DFT results

As2GdNi2 [I4/mmm] was studied in DFT (r2SCAN), where its net magnetic moment μ equals 0.00 μB per atom.
Within hybrid DFT (HSE06), ClK2LuTe2 [P6_3/mmc] is found to have a calculated band gap Eg of 2.19 eV.
Within r2SCAN+rVV10, PbS3Sn [C2/m] is found to have a gravimetric O2 uptake in the first step of 22.7 %.
Within hybrid DFT (HSE06), SrAuSb [P63/mmc] is found to have a ρ of 7.96 g/cc and an energy relative to competing phases of -192 meV/atom.